{"formula": "ordered WSe1.5Te0.5", "sg": "P3m1", "case": "Se_W× defect (next to 6 Se), 24-atom supercell, referenced to the pure elements", "xc": "PET-OMat-S+D3(BJ) (machine-learned potential)", "defect formation energy [eV]": 3.92}
{"formula": "Sc2Ge2Te5", "sg": "P-3m1", "case": "Cu_i× defect, 36-atom supercell, referenced to the pure elements", "xc": "TPSS", "remark": "doubtful: it includes the strain energy of another functional's geometry", "defect formation energy [eV]": 0.81}
{"formula": "ordered NbS1.5Se0.5", "sg": "P3m1", "case": "V_S× defect (site 4 of 6), 36-atom supercell, referenced to the pure elements", "xc": "DFT (PBE)", "remark": "doubtful: it includes the strain energy of another functional's geometry", "defect formation energy [eV]": 2.09}
{"formula": "ZrCs2Br3I3", "sg": "R3m", "case": "V_Cs× defect (site 2 of 2), 36-atom supercell, referenced to the pure elements", "xc": "r2SCAN meta-GGA", "defect formation energy [eV]": 4.77}
{"formula": "rutile TiO2", "sg": "P42/mnm", "case": "neutral O interstitial, 24-atom cell, O-rich", "xc": "AM05", "remark": "doubtful: it includes the strain energy of another functional's geometry", "defect formation energy [eV]": 1.90}
{"formula": "NiSb2", "sg": "Pnnm", "case": "neutral Sb vacancy, 24-atom cell, Ni-rich", "xc": "AM05", "remark": "doubtful: it includes the strain energy of another functional's geometry", "defect formation energy [eV]": 1.78}
{"formula": "ordered Ga0.25Al0.75N", "sg": "P-42m", "case": "Ga_Al× defect (site 1 of 2), biaxially strained by -3% in the (001) plane, supercell of 32 atoms, pure-element chemical potentials", "xc": "DFT (PBE)", "remark": "doubtful: it includes the strain energy of another functional's geometry", "defect formation energy [eV]": 2.10}
{"formula": "sinoite (Si2N2O)", "case": "Cu_i× defect, 30-atom supercell, referenced to the pure elements", "xc": "BLYP+D3(BJ)", "remark": "doubtful: it includes the strain energy of another functional's geometry", "defect formation energy [eV]": 4.08}
{"formula": "ordered Ta1.5Nb0.5O5", "sg": "Pm", "case": "V_O× defect (site 3 of 10), 28-atom supercell, referenced to the pure elements", "xc": "DFT-LDA", "defect formation energy [eV]": 6.31}
{"formula": "InGa2AlO6", "sg": "Cm", "case": "neutral In-on-Ga antisite (site 2 of 2), 30-atom cell, from the pure elements", "xc": "DFT (PBE)", "defect formation energy [eV]": 1.34}
{"formula": "hafnium zirconium titanium oxide HfZr2TiO8", "sg": "I-4", "case": "V_O× defect (4-fold site), 24-atom supercell, referenced to the pure elements", "xc": "DFT (PBE)", "remark": "doubtful: it includes the strain energy of another functional's geometry", "defect formation energy [eV]": 5.33}
{"formula": "indium gallium oxide InGaO3", "sg": "R32", "case": "Ga_In× defect, 40-atom supercell, referenced to the pure elements", "xc": "PBE+D3(BJ)", "remark": "doubtful: it includes the strain energy of another functional's geometry", "defect formation energy [eV]": -0.69}